formula, space group, case, method, remark, minimum H ion energy to give the threshold recoil (for any lasting damage) [eV], minimum He ion energy to give the threshold recoil (for any lasting damage) [eV], minimum B ion energy to give the threshold recoil (for any lasting damage) [eV], minimum F ion energy to give the threshold recoil (for any lasting damage) [eV], minimum Ar ion energy to give the threshold recoil (for any lasting damage) [eV], minimum As ion energy to give the threshold recoil (for any lasting damage) [eV]
Al2O3, -, "aluminum recoil atom, α-Al2O3 structure type, 6 coordinating O atoms, supercell of 190 atoms at 0 K, momentum imparted along [0.57 0.43 -1 -0.31], 3° from the vector to a coordinating atom, O atom 1.9 Å ahead lying 0.1 Å off the recoil line", r²SCAN molecular dynamics, this method missed its lab check in oxides; from the kinematics of one head-on collision with a free atom, 269, 83.1, 45.8, 38.6, 38.9, 48.0
cubic Si, "Fd-3m, cubic", "silicon recoil atom, PKA bonded to 4 Si, 144-atom supercell, T = 0 K, recoil about 3° off [-1-1-1] and 69° from the direction to a bonded neighbor, impact parameter 2.0 Å with the Si atom 4.0 Å ahead", r²SCAN molecular dynamics, "not checked against measurements; may be too low, as the damage wasn't relaxed; from the kinematics of one head-on collision with a free atom", 77.7, 23.8, 13.0, 10.8, 10.7, 13.1
hexagonal AlN, "P6_3mc, hexagonal", "aluminum recoil atom, wurtzite structure, bonded to 4 N, 192-atom cell at 0 K, kicked along [-0.7 1 -0.3 0.12], 50° from pointing at a bonded neighbour, on a line that passes 0.8 Å from the Al atom 3.0 Å ahead", r²SCAN molecular dynamics, not checked against measurements; from the kinematics of one head-on collision with a free atom, 269, 83.1, 45.8, 38.6, 38.9, 48.0
Si3N4, -, "nitrogen recoil atom, β-Si3N4, PKA on a threefold axis and bonded to 3 Si, 182-atom supercell, 0 K, recoil direction ~3° from [11-20], 22° from the direction to a bonded neighbor, impact parameter 0.2 Å with the N atom 4.8 Å ahead", r²SCAN molecular dynamics, not checked against measurements; from the kinematics of one head-on collision with a free atom, 124, 45.0, 31.6, 31.8, 40.5, 58.6
SiO2, -, "silicon recoil atom, low-quartz structure, supercell of 180 atoms at 0 K, struck atom bound to 4 O and launched along [0.5 0.5 -1 -0.51], 36° from the vector to one of them, O at forward distance 3.4 Å and lateral offset 0.7 Å", r²SCAN molecular dynamics, this method missed its lab check in oxides; from the kinematics of one head-on collision with a free atom, 280, 85.6, 46.6, 38.8, 38.6, 47.1
hexagonal SiC, "P6_3mc, hexagonal", "silicon recoil atom, primary knock-on atom with 4 bonds to C on one of the crystallographically distinct 4H sites, supercell of 192 atoms at 0 K, launched in the [0.83 -1 0.17 -0.06] direction, 51° from head-on to a bonded atom, along a line missing the carbon atom 3.6 Å ahead by 0.6 Å", r²SCAN molecular dynamics, not checked against measurements; from the kinematics of one head-on collision with a free atom, 367, 112, 61.2, 51.0, 50.6, 61.9
cubic ordered Si0.5Ge0.5, "F-43m, cubic", "germanium recoil atom, [0.17 -1 0.01] recoil in a 144-atom cell at 0 K, 4-fold Si coordination, launched 48° from the vector to a bonded neighbour, initial line of flight passing 1.6 Å from the Si atom 4.3 Å ahead", r²SCAN molecular dynamics, not checked against measurements; from the kinematics of one head-on collision with a free atom, 333, 90.9, 39.9, 27.4, 19.7, 18.0